Calculated properties

DFT-PBEsol predicts that Pt incorporated on the Co sublattice (next to 6 Fe and 2 Mn) in MnFe5Co6 [C2/m, monoclinic] (1 in 12) has a lattice parameter a of 6.929 Å, a unit-cell parameter b of 12.00 Å, a length of lattice vector c of 3.998 Å, an average nearest-neighbor distance at the 8-coordinate dopant site of 2.533 Å and a change in cell volume per atom of 2.285 %. DFT-r2SCAN gives KMnCl3 [P-1] a lattice parameter a of 5.919 Å, a unit-cell parameter b of 7.550 Å and a length of lattice vector c of 8.140 Å.